DFT results

| Formula | Symmetry | measured | Theory | Result |
|---|---|---|---|---|
| rhombohedral Sn<sub>4</sub>SF<sub>6</sub> | R3 | - | rev-vdW-DF2 | ρ<sub>calc</sub> 4.82 g/cm^3; decomposition energy (negative if stable) 43 meV/atom |
| monoclinic V<sub>2</sub>O<sub>3</sub>(OH)<sub>2</sub> | C2/m | - | r2SCAN+U+rVV10 | ρ<sub>calc</sub> 3.58 g/cm^3; decomposition energy (negative if stable) 43 meV/atom |
| tetragonal La<sub>2</sub>Au<sub>2</sub>InBi | I-42d | - | GGA-PBE | ρ<sub>calc</sub> 9.34 g/cm^3; decomposition energy (negative if stable) 1 meV/atom; atomisation energy per atom 4.06 eV atom⁻¹; DOS at the Fermi level 0.034 per eV per atom |
| orthorhombic lithium tetrafluoroaurate (LiAuF<sub>4</sub>) | Fddd | - | r2SCAN+U | ρ<sub>calc</sub> 5.63 g/cm^3; decomposition energy (negative if stable) 64 meV/atom |
| cubic KSrFe<sub>2</sub>O<sub>6</sub> | Fm-3m | - | r²SCAN | ρ<sub>calc</sub> 5.05 g/cm^3; atomisation energy per atom 4.71 eV atom⁻¹; DOS at the Fermi level 0.28 per eV per atom |
| CsAuBiAs | Cmc21 | - | r2SCAN+rVV10 | ρ<sub>calc</sub> 7.27 g/cm^3; atomisation energy per atom 2.88 eV atom⁻¹; DOS at the Fermi level 0.059 per eV per atom |
| D024 ZrPd3 | P63/mmc | - | r²SCAN | ρ<sub>calc</sub> 10.65 g/cm^3; atomisation energy per atom 5.34 eV atom⁻¹; DOS at the Fermi level 0.19 per eV per atom |
| β-diantimony tetroxide | C2/c | SbO2 (phase not stated): density = 6.695 g/cm³ (specific gravity), cohesive energy = 4.1853 eV per atom (0 K) | r²SCAN | ρ<sub>calc</sub> 6.59 g/cm^3; decomposition energy (negative if stable) -86 meV/atom; atomisation energy per atom 4.20 eV atom⁻¹ |
| monoclinic ordered Sn<sub>0.5</sub>Ge<sub>2.5</sub>As<sub>2</sub> | C2/m | - | r²SCAN | ρ<sub>calc</sub> 4.59 g/cm^3; atomisation energy per atom 3.40 eV atom⁻¹ |
| MgSiSe3 | C2/m | - | r2SCAN+rVV10 | ρ<sub>calc</sub> 3.87 g/cm^3; decomposition energy (negative if stable) 64 meV/atom; atomisation energy per atom 3.79 eV atom⁻¹ |
| TiS2 | P-3m1 | density = 3.27 g/cm³ (C6), cohesive energy = 4.94 eV per atom (heats of formation) | GGA-PBE | ρ<sub>calc</sub> 2.79 g/cm^3; decomposition energy (negative if stable) -25 meV/atom; atomisation energy per atom 5.10 eV atom⁻¹; DOS at the Fermi level 0.07 per eV per atom |
| monoclinic CoRuBr<sub>6</sub> | C2 | - | r2SCAN+U+rVV10 | ρ<sub>calc</sub> 4.98 g/cm^3; decomposition energy (negative if stable) -8 meV/atom |
| tetragonal Hf<sub>2</sub>RhAuSn<sub>2</sub> | P-4m2 | - | r²SCAN | ρ<sub>calc</sub> 11.54 g/cm^3; atomisation energy per atom 5.42 eV atom⁻¹ |
| SrMo2O7 | C2 | - | r²SCAN | ρ<sub>calc</sub> 3.14 g/cm^3; decomposition energy (negative if stable) 77 meV/atom; atomisation energy per atom 5.71 eV atom⁻¹ |
| orthorhombic NiB<sub>2</sub> | Pmmn | - | GGA-PBE | ρ<sub>calc</sub> 5.55 g/cm^3; decomposition energy (negative if stable) 186 meV/atom; atomisation energy per atom 5.73 eV atom⁻¹; DOS at the Fermi level 0.35 per eV per atom |
| LiTa2NSe2 | R-3m | - | r²SCAN | ρ<sub>calc</sub> 10.10 g/cm^3; decomposition energy (negative if stable) 257 meV/atom; atomisation energy per atom 5.52 eV atom⁻¹; DOS at the Fermi level 0.02 per eV per atom |